With r2SCAN+rVV10, we obtain for YInHfTe5 in P-3 a formation energy of -0.97 eV per atom.
Calculations on In3O5 in P1 with DFT (r2SCAN) yield a largest atomic moment of 0.59 μB, a magnetisation of 0.00 T and a lead of parallel spins over the best other order of -29 meV per magnetic atom.
With r2SCAN+rVV10, we obtain for CuInO(AsO4) in Pnma a calculated least direct gap of 1.79 eV.
With AFQMC on the volume (against r2SCAN), we obtain for rutile GeO2 in P42/mnm a correction by AFQMC to the volume of -0.1 %.